r2SCAN meta-GGA predicts that a dilute As solute in HfGe2 (Cmcm) (remark: it replaces Ge) has an E_sol at the solubility limit of 0.90 eV and a solute misfit volume of 2.1 Å³ per solute atom.
r2SCAN with HSE06 band edges gives Zn on La's site in La2ZnTiO6 (P21/c) (in the growth that favours it most) an E_f(q = +1, EF = E_VBM) of 2.13 eV and an E_f(q = -1, EF = E_VBM) of 3.24 eV.
r2SCAN meta-GGA predicts that the (110) surface of rutile ZnF2 (P42/mnm) (ending in F over Zn2F2) has a position of filled surface states above the valence band edge of 0.59 eV and an isotropic part of the surface stress tensor (positive for tension) of 0.6 N/m.
r2SCAN meta-GGA gives the (0001) surface of DyCuGe (P63mc) (ending in half a plane of Dy over Ge) a vacuum work function of 2.16 eV.
r2SCAN+rVV10 predicts that Ba2PdAl (R3m) has an atomic volume of 38.2 Å^3/atom.
r2SCAN+rVV10 gives a (101)-oriented InAlSb2 surface (I-42d) (outermost layer a half layer of Sb, subsurface In, from the bulk band edges) an ionisation energy of 4.74 eV.
r2SCAN+rVV10 with HSE06 band edges gives an O-on-Se substitution in GeAsSe (C2/m) (growth conditions most conducive to defect formation) an E_f(q = 0, EF = E_VBM) of 0.90 eV.
HSE06 hybrid DFT predicts that the complex formed by a P-on-Si substitution and an O vacancy defect in zircon (ZrSiO4) has a net magnetic moment of the defect with charge +3 of 0 Bohr magnetons, a net magnetic moment of the defect with charge +1 of 0 Bohr magnetons, a net magnetic moment of the defect with charge 0 of 1 Bohr magnetons and a net magnetic moment of the defect with charge -3 of 0 Bohr magnetons.
r2SCAN meta-GGA gives a (10-10)-oriented DyCuSi surface (P63/mmc) (outermost layer CuSi, subsurface CuSi) a vacuum work function of 4.67 eV.
r2SCAN with HSE06 band edges predicts that a N-on-O substitution in CsOH (Pnma) has a transition level ε(+/0) measured from the VBM of 1.37 eV, a donor ionization energy (+/0) of 4.06 eV, an acceptor ionization energy (0/-) of 3.46 eV and a transition level ε(0/-) measured down from the CBM of 1.97 eV.
r2SCAN+U predicts that a randomly substituted solid solution of NiW0.375Mo0.625O4 (P2/c) has an atomic volume of 10.7 Å^3/atom.
r2SCAN with HSE06 band edges predicts that a S antisite on the Zn site in Mg3ZnS4 (P-43m) (growth conditions most conducive to defect formation) has a formation energy with the Fermi level at midgap of 2.25 eV.